First-principles data

At the r²SCAN ΔSCF on r²SCAN+rVV10 geometries level, a surface Co atom (bonded to 9 Co, and to Cl and Mo of the adsorbate; 0.2 Å above the adsorbate-free surface's top heavy atom) beside the adsorbed product of the step MoO2Cl2 → MoOCl2* + O* on bare Co(0001) (coverage 1.19 per nm²) (remark: its lab check passed, but had no case like this; the product may have lower forms; about the mean of a spin-split line) shows a core-level Co 2p3/2 binding-energy shift (relative to the substrate's own line) of -0.10 eV, an initial-state part of the Co 2p3/2 shift (relative to the substrate's own line) of -0.14 eV and a final-state (screening) part of the Co 2p3/2 shift (relative to the substrate's own line) of 0.04 eV.
At the r²SCAN ΔSCF on r²SCAN+rVV10 geometries level, a surface Co atom (bonded to 7 Si, and to Hf of the adsorbate; 0.6 Å below the adsorbate-free surface's top heavy atom; one of 3 alike) beside intact adsorbed Hf(NEtMe)4 on pristine CoSi$_{2}$(111) terminated by a complete Si–Co–Si triple layer (adsorbed at an areal density of 0.91/nm²) (remark: its lab check passed, but had no case like this) shows a core-level Co 2p3/2 binding-energy shift (relative to the substrate's own line) of -0.17 eV, an initial-state part of the Co 2p3/2 shift (relative to the substrate's own line) of -0.06 eV and a final-state (screening) part of the Co 2p3/2 shift (relative to the substrate's own line) of -0.11 eV.